K4P3Br3 (space group Cm)
functional: GGA-PBE
lattice constant a: 11.61 Å
lattice constant b: 8.170 Å
lattice constant c: 9.438 Å
density: 1.915 g/cm³
mean distance to the nearest neighbour: 2.825 Å
β of the conventional cell: 108.8 °

rhombohedral ScGaN2 (space group R-3m, rhombohedral), -0.75% [0001] uniaxial strain
functional: GGA-PBE
lattice constant a: 3.146 Å
lattice constant c: 14.84 Å
density: 5.589 g/cm³
mean distance to the nearest neighbour: 2.185 Å
shortest distance from N to its first shell of neighbours: 2.173 Å
longest distance from N to its first shell of neighbours: 2.222 Å

hexagonal TaMn6Al3As3 (space group P-6m2, hexagonal), -2.4% equibiaxial strain in (0001)
functional: GGA-PBEsol
lattice constant a: 4.839 Å
lattice constant c: 8.300 Å
density: 8.052 g/cm³
mean distance to the nearest neighbour: 2.478 Å
shortest distance from Ta to its first shell of neighbours: 2.695 Å
longest distance from Ta to its first shell of neighbours: 3.154 Å

orthorhombic ZrTiN (space group Cmmm, orthorhombic), -1% [010] uniaxial strain
functional: GGA-PBE
lattice constant a: 7.047 Å
lattice constant b: 7.596 Å
lattice constant c: 3.183 Å
density: 5.969 g/cm³
mean distance to the nearest neighbour: 2.154 Å
shortest distance from N to its first shell of neighbours: 2.120 Å

trigonal PbAl2TiO6 (space group P-3m1, trigonal)
functional: GGA-PBE
lattice constant a: 3.355 Å
lattice constant c: 11.88 Å
density: 5.806 g/cm³
mean distance to the nearest neighbour: 1.926 Å

orthorhombic Hf2NbVO8 (space group Cmm2, orthorhombic)
functional: GGA-PBEsol
lattice constant a: 6.676 Å
lattice constant b: 6.717 Å
lattice constant c: 6.210 Å
density: 7.499 g/cm³
mean distance to the nearest neighbour: 1.997 Å
shortest distance from O to its first shell of neighbours: 1.939 Å

trigonal Ti2VIr3 (space group P3m1, trigonal), at 6 gigapascals
functional: DFT-LDA
lattice constant a: 2.722 Å
lattice constant c: 12.82 Å
density: 14.60 g/cm³
mean distance to the nearest neighbour: 2.606 Å
mean distance from the Ir site to its 12 nearest neighbours: 2.697 Å

rhombohedral Cd4S3Se (space group R3m, rhombohedral), +2% equibiaxial strain in (0001)
functional: GGA-PBE
lattice constant a: 4.325 Å
lattice constant c: 81.85 Å
density: 4.695 g/cm³
mean distance to the nearest neighbour: 2.591 Å
shortest distance from S to its first shell of neighbours: 2.572 Å
longest distance from S to its first shell of neighbours: 2.612 Å